Task: estimate the r2SCAN+rVV10 result for a freestanding (101)-oriented tetragonal HfO2 (P42/nmc) thin film with a thickness of 6 cation layers (indexed on a 3.6 × 3.6 × 5.2 Å cell, bare, doped with 1 Nb for Hf and 1 N for O per 45 Å² cell, dopants in the second cation layer) (remark: not checked against measurements; the doped film is only metastable).
Answer: mean effective coordination number of Nb 4.4, mean bond length of Nb 1.951 Å, mean Bader charge of Nb 2.73 e, mean number of cations bound to N 4, mean bond length of N 2.150 Å and mean Bader charge of N -1.54 e